HSEsol predicts that a neutral Fe antisite on the Ga site in Cr2FeGaN (P4/mmm) (periodic cell with 30 atoms) has a total magnetic moment per cell of 53.81 Bohr magnetons and a maximum local spin moment of 3.139 Bohr magnetons.

optB88-vdW predicts that the (11-20) face of Y2SSeH2 (P-3m1) (9.4 Å thick film) has an EA of 3.19 eV.

DFT (PBEsol) predicts that PtSe (P4_2/m) has a cell volume per atom of 19.5 Å³/atom.

DFT (PBEsol) gives a neutral vacant C site (next to 3 Nb and 3 Ti) in Ta2Nb2TiC5 (R3m) (periodic cell with 40 atoms) a N(E) within ~0.4 eV of EF of 0.342 states/eV per atom.

DFT (PBEsol) gives the (001) surface of Mg2Y6C (C2/m) (17.1 Å film) a N(E) within ~0.2 eV of EF of 1.379 states/eV per atom.

HSE06 hybrid DFT gives a neutral vacant Te site (site 3 of 6) in Mg3HgZn2Te6 (P3m1) (36-atom simulation cell, with respect to the elemental phases) (remark: doubtful: it includes the strain energy of another functional's geometry) an E_f of 3.65 eV.

HSE06 hybrid DFT gives the (100) face of Cs2MoOCl5 (I4mm) (10.7 Å thick film) an EA of 4.17 eV.

PBEsol+D3(BJ)+U gives barium silicide (BaSi2) (P6/mmm) a N(E) within ~0.4 eV of EF of 0.524 states/eV per atom.

HSE06 hybrid DFT predicts that a neutral Se antisite on the S site (site 2 of 3) in Zn7S6Se (Imm2) (28-atom simulation cell, with respect to the elemental phases) (remark: doubtful: it includes the strain energy of another functional's geometry) has an E_f of 0.26 eV.

DFT-LDA predicts that the (101) face of Mg4AgGa5 (P4/mmm) (6.0 Å thick film) has a calculated band gap of 0.00 eV.

r2SCAN meta-GGA gives the (100) face of WRhPtNi (I-4m2) (5.7 Å thick film) a N(E) within ~0.2 eV of EF of 1.102 states/eV per atom.

HSE06 hybrid DFT predicts that the (11-20) face of KBiTe2 (R-3m) (9.0 Å thick film) has an average nearest-neighbour interatomic distance of 3.057 Å, a z_max − z_min of the slab's atomic positions of 7.214 Å and a separation of the closest pair of atoms of 2.881 Å.

r2SCAN meta-GGA gives BaMgBi2 (P4/nmm) (remark: doubtful: it includes the strain energy of another functional's geometry) a formation energy of -0.78 eV atom⁻¹.

HSE06+D3 gives a sheet of γ-H4NBr (P4/nmm) (1 layer) a calculated minimum vertical band gap of 6.171 eV and a hole eff. mass (directional harmonic avg.) of 6.225 m_0.

HISS gives N incorporated on the P sublattice (site 1 of 2) in ordered GaP0.5As0.25Sb0.25 (P222_1) (1-in-8 replacement) (remark: doubtful) a calculated largest energy gap near the Fermi level of 0.700 eV.

HSE06 hybrid DFT predicts that the (010) face of Sc3In2Te6 (C2/m) (12.3 Å thick film) has a N(E) within ~0.2 eV of EF of 0.326 states/eV per atom.

HSE06+D3(BJ) gives a neutral Hf self-interstitial in ordered HfS1.2Se0.4Te0.4 (Cm) (30-atom simulation cell, with respect to the elemental phases) (remark: doubtful: it includes the strain energy of another functional's geometry) an E_f of -0.78 eV.

SCAN+rVV10 predicts that BaCuAg2In (I4mm) (remark: doubtful: it includes the strain energy of another functional's geometry) has a formation energy of -0.17 eV atom⁻¹.

HISS gives Mn6Co6WGe5 (P-62m) (dopants on mutually distant sites) (remark: doubtful: the cell, or its vacuum, may be too small for this result) a total magnetic moment per cell of 54.52 Bohr magnetons.

DFT (PBEsol) predicts that the (010) surface of Co4Pt3Ni (Immm) (7.5 Å film) has an average nearest-neighbour interatomic distance of 2.474 Å, a z_max − z_min of the slab's atomic positions of 5.681 Å and a separation of the closest pair of atoms of 2.393 Å.

SG4 predicts that the (10-10) face of Sc4Rh2CuZn (R-3m) (6.6 Å thick film) has a vacuum work function of 3.31 eV.

DFT (PBEsol) gives a neutral Ge antisite on the Mg site (site 2 of 3) in Sr2Mg4InGe3 (P-4m2) (30-atom simulation cell, with respect to the elemental phases) an E_f of 0.98 eV.

HSE06 hybrid DFT predicts that the (100) face of ScRuPtSn (I-4m2) (10.7 Å thick film) has a calculated band gap of 0.00 eV.

HSE06 hybrid DFT gives orthorhombic LaGaO3 (Pnma) a calculated band gap of 5.45 eV. Experimentally, it has a band gap of 4.4 eV (orthorhombic perovskite).